DFT results

Au substituting for Ni in MgNiSi [P4/nmm] (1 in 8) was studied in HSEsol, where its electronic DOS in a window of about ±0.4 eV centered on the Fermi energy equals 0.347 states/eV per atom. In experiments on CdSnP2 (I-42d), the formation enthalpy is -89.8 kJ/mol. chalcopyrite CdSnP₂ [I4̄2d] was studied in LAK, where its formation energy per atom equals -0.22 eV atom⁻¹. rhombohedral Pb₂CGe [R3m] was studied in DFT (r2SCAN), where its electronic DOS in a window of about ±0.2 eV centered on the Fermi energy equals 0.240 states/eV per atom and its Fermi velocity averaged over the Fermi surface equals 5.803 10⁵ m/s. Within TASK, tetragonal Rb₂TcCl₂Br₄ [I4/mmm] is found to have an electronic DOS in a window of about ±0.2 eV centered on the Fermi energy of 1.481 states/eV per atom.